DFT results

[r2SCAN] Ga₈P₄As₃Sb in P3m1, under uniaxial strain of +2% in the [112̄0] direction, other dimensions fixed (remark: doubtful: the k-mesh, or the interpolation on it, may be too coarse): minimum distance from Sb to its nearest neighbors = 2.549 angstrom, maximum distance from Sb to its first-shell neighbors = 2.656 angstrom